Simulation summary

At the r2SCAN+rVV10 level, As₂Ho₃S in No. 71 shows a shear modulus of 65 GPa and a Young's modulus of 157 GPa.